DFT results

transition state of the gas-phase reaction Ru(EtCp)(dmpd) + Si(NH2)4 → Ru(dmpd)(NH2) + Si(NH2)3(cyclo[C(CH2CH3)CHCHCHCH]), singlet path, step 1 of 2; second reactant: a molecular model of an amino group; surface modeled: silicon nitride; dmpd: 2,4-dimethylpentadienyl; ωB97X-D3(BJ) (remark: another of the model's groups binds in the highest saddle, which may lie too low); Ru–C distance (bond broken in the reaction) 2.20 Å; Mayer bond index of the Ru-C bond that the reaction cleaves 1.09; Si–N distance (bond broken in the reaction) 1.90 Å; Mayer bond index of the Si-N bond that the reaction cleaves 0.82; Ru-N internuclear distance for the bond formed in going from reactants to products 2.11 Å; Mayer bond order (MBO) of the Ru–N bond created during the reaction 0.54